Rb2PdHg2Cl8 (space group C2/m), neutral Hg-on-Rb antisite, 26-atom cell, from the pure elements; r2SCAN+D3(BJ); energy of formation 4.58 eV